Simulation summary

* clean Si(001)-(2×1) apart from the reaction site, reaction SiHCl* → SiH* + Cl* (decomposition of an adsorbed fragment; the group's Cl moves to a surface Si atom that is two bonds from its site) bridging the two atoms of one dimer (Si and Si), A = 2.36 nm² per surface cell: HSE06-D3(BJ)//r2SCAN+rVV10 (remark: r2SCAN+rVV10 missed its lab check on barriers) activation energy 0.82 eV, activation energy for the back reaction 0.70 eV
* hydrogen-covered Si(001)-(2×1) surface, apart from the reaction site, with one germanium atom directly underneath that site, reaction Si2H6(g) → SiH3* + SiH3* (dissociative adsorption) at the two atoms of one dimer (bare Si and bare Si), A = 2.36 nm² per surface cell: ωB97M-V//r2SCAN+rVV10 (remark: r2SCAN+rVV10 missed its lab check on barriers) activation barrier relative to the adsorbed state 0.47 eV, apparent activation energy (TS relative to the separated reactants) -0.11 eV, activation energy for the back reaction 2.69 eV, effective energy barrier (largest climb from any state to any later state on the path) 0.47 eV
* amorphous HfO2 with 6.7 OH per nm², reaction O-H* + SiMe2(nBu)(NMe2) → O-SiMe2(nBu)* + HNMe2 (SiMe2(nBu)(NMe2) = butyl(dimethylamino)dimethylsilane), 1.19 nm² cell: rev-vdW-DF2//r2SCAN+rVV10 (remark: r2SCAN+rVV10 missed its lab check on barriers; crowded by its periodic images; one patch of a glass that a learned potential made) activation energy from the adsorbed state 0.92 eV
* amorphous SiO2 functionalized with Si-CH3 at 4.1 groups per nm², etch step (*O)2Si(CH3)2 + HF(g) → (*O)SiF(CH3)2 + *OH (HF breaking the Si-O back bond), fourfold-coordinated Si, initially 1.64/1.65 Å from its O neighbors and 1.84/1.85 Å from its C neighbors, 1.65 Å bond dissociates, 1.45 nm² simulation cell: HSE06-D3(BJ)//r2SCAN+rVV10 with a ωB97M-V cluster correction (remark: r2SCAN+rVV10 missed its lab check on barriers; may include the release of crowding strain; one patch of a glass that a learned potential made; one site of one small amorphous model) activation barrier relative to the adsorbed reactants 1.43 eV, E(TS) − E(separated reactants) 1.04 eV, energy barrier for the reverse reaction 1.30 eV
* non-crystalline Si3N4 with 4.3 surface NH2 and 4.3 surface NH per square nanometer, reaction phenol → OPh* + H* (by O-H scission, opening one of the surface's Si-N bonds), A = 1.16 nm² per cell: ωB97M-V//r2SCAN+rVV10 (remark: r2SCAN+rVV10 missed its lab check on barriers; its edge-sharing tetrahedra may be unusually reactive; one patch of a glass that a learned potential made; the slab has a lower form) activation energy from the adsorbed state 1.27 eV, apparent barrier (transition state vs. separated reactants) 0.18 eV
* clean Ru(0001) surface, reaction Zr(NMe2)4 → Zr(NMe2)3* + NMe2* (Zr(NMe2)4 = tetrakis(dimethylamido)zirconium), A = 1.01 nm² per cell: RPBE//r2SCAN+rVV10 (remark: r2SCAN+rVV10 missed its lab check on barriers; crowded by its periodic images) activation energy from the adsorbed state 0.59 eV, apparent barrier (transition state vs. separated reactants) 0.85 eV
* amorphous Al2O3 film surface with an areal OH density of 7.2/nm², reaction OH* + imidazole → N2C3H3* + H2O, A = 1.11 nm² per cell: r2SCAN+rVV10 (remark: this method missed its lab check on barriers; one patch of a glass that a learned potential made; other bonds change too; the slab has a lower form) activation energy from the adsorbed state 1.47 eV, apparent barrier (transition state vs. separated reactants) -0.09 eV
* clean Ge(100) p(2×2) with asymmetric dimers, etch step CH3F(g) → CH3 (on 1 Ge) + F (on 1 Ge) (CH3F breaking its C-F bond), surface area of 1.28 nm² per cell: RPBE//r2SCAN+rVV10 (remark: not checked against measurements) activation barrier relative to the adsorbed state 0.62 eV, energy of the transition state relative to the isolated reactants 0.74 eV, energy barrier for the back reaction 2.35 eV, overall activation barrier (maximum energy increase from any state to a subsequent one) 0.74 eV
* amorphous TiO2 film surface with an areal OH density of 4.1/nm², reaction O-H* + Ru(C6H6)(chd) → O-Ru(chd)(C6H6·H)* (Ru(C6H6)(chd) = (benzene)(1,3-cyclohexadiene)ruthenium), A = 1.46 nm² per cell: HSE06-D3(BJ)//r2SCAN+rVV10 (remark: r2SCAN+rVV10 missed its lab check on barriers; a lower path may exist; one patch of a glass that a learned potential made) activation energy from the adsorbed state 1.45 eV, apparent barrier (transition state vs. separated reactants) 0.14 eV
* pristine (100) surface of TiN, reaction W(CO)6 → W(CO)5* + CO* at a full inhibitor layer of butanethiol (bound by BuSH → C4H9S* + ½ H2; 5.6 per nm²), A = 1.78 nm² per cell: r2SCAN+rVV10 (remark: not checked against measurements; from a constrained structure, not a true saddle; its electronic state is in doubt; the inhibitors move aside, over an unknown barrier; the reference layer relaxed to a lower form) activation energy from the adsorbed state 5.41 eV
* α-AlF3(01-12) at its fivefold site, ligand transfer F* + BBr3 → Br* + BFBr2, which hands Br to a top Al atom (originally bonded to 5 F), 1.92 nm² cell: RPBE//r2SCAN+rVV10 (remark: r2SCAN+rVV10 missed its lab check on barriers; a lower path may exist) activation barrier relative to the adsorbed state 0.37 eV, energy of the transition state relative to the isolated reactants 0.64 eV, ETS − E_products(ads) 0.60 eV
* clean Cu(111) surface, reaction C6H6 → C6H5* + H* (by C-H scission), A = 0.88 nm² per cell: optB88-vdW//r2SCAN+rVV10 (remark: r2SCAN+rVV10 missed its lab check on barriers) activation energy from the adsorbed state 1.81 eV, apparent barrier (transition state vs. separated reactants) 1.18 eV